r2SCAN+rVV10 predicts that a (20-1) slab of Ga<sub>3</sub>AsTe<sub>3</sub> [Cm, monoclinic] has a surface energy of 0.54 J/m2. r2SCAN predicts that Ca<sub>5</sub>Si<sub>2</sub>N<sub>6</sub> [C2/m, monoclinic] has a depth of the self-trapped hole's level of 0.82 eV and a hole self-trapping energy of 0.267 eV. derived from HSE06, and from the study of self-trapping (r2SCAN, with the carrier's self-interaction removed), with any spin-orbit correction gives ZrSiO4 [I41/amd] a calculated band gap, with any spin-orbit shift, less the depth of the self-trapped hole's level of 5.18 eV. HSE06 gives BiNiO4 [I41md] a volume of 11.6 Å³/atom.